At the r2SCAN level, Ni₂RhIr (#119) shows a nearest neighbours (Ni–Ir) of 2.56 Å and a nearest neighbours (Ni–Rh) of 2.56 Å.
At the r²SCAN+U level, β-sodium titanium pyrophosphate shows an elastic constant (C44) of 46.4 GPa, an elastic constant (C55) of 24.5 GPa, an elastic constant (C66) of 45.7 GPa, an elastic constant (C15) of -0.1 GPa, an elastic constant (C25) of -2.2 GPa and an elastic constant (C35) of 5.4 GPa.